Calculated properties

transition-state theory on ωB97M-V//r2SCAN+rVV10 run on non-crystalline SiO₂ with 4.1 surface OH groups per square nanometer, reaction [CHO2]* + Mo(CO)6 → [CHO2]Mo(CO)5* + CO at a full inhibitor layer of HCOOH (bound by HCOOH + OH* → CHO2* + H2O; 4.1 per nm²), less one molecule per cell,, at a gas pressure of 10 Pa, in a 1.45 nm² simulation cell (remark: not checked against measurements; one patch of a glass that a learned potential made; the slab has a lower form; with estimated vibrations) finished: Arrhenius activation energy of desorption of the gaseous product (250 °C) = 0.07 eV, log10 of the rate constant of desorption of the gaseous product in s⁻¹ (250 °C) = 12.9
transition-state theory on HSE06-D3(BJ)//r2SCAN+rVV10 run on aminated m-HfO₂(001) (3.8 μ-NH₂ and 3.8 μ-OH per nm²), reaction NH2* + BuSH → SBu* + NH3 (BuSH = butanethiol), at a gas pressure of 10 Pa, in a 1.06 nm² simulation cell (remark: not checked against measurements; the slab has a lower form) finished: Arrhenius activation energy of desorption of the gaseous product (250 °C) = 0.42 eV, log10 of the rate constant of desorption of the gaseous product in s⁻¹ (250 °C) = 12.2
transition-state theory on optB88-vdW//r2SCAN+rVV10 run on amorphous Si3N4 with 4.3 NH2 and 4.3 NH per nm², reaction N-H* + HfCpCl3 → N-Hf(C5H5)Cl2* + HCl (HfCpCl3 = trichloro(cyclopentadienyl)hafnium), 1.16 nm² cell, gas at 10 Pa (remark: not checked against measurements; its edge-sharing tetrahedra may be unusually reactive; one patch of a glass that a learned potential made; the adsorbed by-product has given its proton to another atom; the slab has a lower form) finished: Arrhenius activation energy of desorption of the gaseous product (250 °C) = 0.47 eV, log10 of the rate constant of desorption of the gaseous product in s⁻¹ (250 °C) = 12.1
transition-state theory on optB88-vdW//r2SCAN+rVV10 run on non-crystalline Ta₂O₅ with 4.7 surface OH groups per square nanometer, reaction O-H* + HfCp(OMe)3 → O-Hf(C5H5)(OMe)2* + MeOH (HfCp(OMe)3 = (cyclopentadienyl)trimethoxohafnium), at a gas pressure of 10 Pa, in a 1.27 nm² simulation cell (remark: not checked against measurements; one patch of a glass that a learned potential made; the slab has a lower form; with estimated vibrations) finished: Arrhenius activation energy of desorption of the gaseous product (250 °C) = 0.95 eV, log10 of the rate constant of desorption of the gaseous product in s⁻¹ (250 °C) = 10.5
transition-state theory on rev-vdW-DF2//r2SCAN+rVV10 run on non-crystalline Al₂O₃ with 7.2 surface OH groups per square nanometer, reaction [C8H17S]* + MoO2Cl2 → Cl* + [C8H17S]MoO2Cl at a full inhibitor layer of 1-octanethiol (bound by OctSH + OH* → C8H17S* + H2O; 4.5 per nm²), less one molecule per cell,, at a gas pressure of 10 Pa, in a 1.11 nm² simulation cell (remark: not checked against measurements; one patch of a glass that a learned potential made; the slab has a lower form; with estimated vibrations) finished: Arrhenius activation energy of desorption of the gaseous product (400 °C) = 1.00 eV, log10 of the rate constant of desorption of the gaseous product in s⁻¹ (400 °C) = 11.9